Simulation summary

* CaAu10Ag2 [P-1], Zn substituting for Ag, 1 in 4: GAM (remark: doubtful: it includes the strain energy of another functional's geometry) substitution energy -0.36 eV
* MgCd2Zn2O5 [I-4m2], Cu_Zn center, site fraction 1/10: MACE-MPA-0 (machine-learned potential) substitution energy 2.29 eV
* La2Pd3IrSn4 [C222], Zn_Pd center (4-fold site), site fraction 1/9: HSE06 substitution energy 1.21 eV
* In2Si2O7 [Fd-3m], Ga_In center, site fraction 1/8: optPBE-vdW (remark: doubtful: it includes the strain energy of another functional's geometry) substitution energy -0.42 eV